We ran DFT (r2SCAN) on Cs1 F6 Pb2 Rb1 (space group Amm2) and found that its per-atom electron population of the occupied Pb(6p) states is 0.8, its Pb 6p-band center vs. VBM (occupied states) is -3.68 eV, its per-atom electron population of the occupied F(2p) states is 5.7 and its F 2p-band center vs. VBM (occupied states) is -3.12 eV.

When S1 Se2 Tl4 (space group Cmcm) is calculated with r2SCAN+rVV10, the per-atom electron population of the occupied Tl(6s) states is 1.7, the centre of gravity of the occupied Tl 6s states with respect to the Fermi energy is -5.35 eV, the per-atom electron population of the occupied Tl(6p) states is 1.1, the per-atom electron population of the occupied Se(4p) states is 4.5, the centre of gravity of the occupied Se 4p states with respect to the Fermi energy is -2.55 eV and the per-atom electron population of the occupied S(3p) states is 4.5.

We ran r2SCAN+U on Cs3CaNp2O9 (space group P3m1) and found that its per-atom electron population of the occupied Cs(5p) states is 5.9, its Cs 5p-band center vs. VBM (occupied states) is -6.06 eV, its per-atom electron population of the occupied Np(6d) states is 1.7, its Np 6d-band center vs. VBM (occupied states) is -3.02 eV, its per-atom electron population of the occupied Np(5f) states is 3.5 and its Np 5f-band center vs. VBM (occupied states) is -1.68 eV.

When Cr1 In3 Pt12 (space group P4/mmm) is calculated with DFT (r2SCAN), the per-atom electron population of the occupied In(5p) states is 2.1 and the centre of gravity of the occupied In 5p states with respect to the Fermi energy is -4.78 eV.